Calculations on a perfect crystal of fcc Cu (pulled normal to (11-1) at 0 K with the lateral lattice held and no shear, in its smallest cell, which allows no slip) with r2SCAN yield a mean lateral stress at the peak normal stress (tension positive) of 9.3 GPa.